[DFT-PBE] Mo2Cu in P-3m1: mean density of states in a window of roughly ±0.4 eV centred on EF = 0.933 states/eV per atom
[DFT (LDA)] La3FeAl2O9 in P4/mmm, +2% strain applied along the [001] axis: mean density of states in a window of roughly ±0.4 eV centred on EF = 0.181 states/eV per atom, spin polarisation in the vicinity of the Fermi level = -52.53 %, largest local magnetic moment (spin contribution) = 2.191 μB
[DFT (LDA)] Mo7CrN8 in Cm: mean density of states in a window of roughly ±0.4 eV centred on EF = 0.440 states/eV per atom
[PW91] Cr3P in I-42m, (110) in-plane biaxial strain of -2%: mean density of states in a window of roughly ±0.4 eV centred on EF = 0.986 states/eV per atom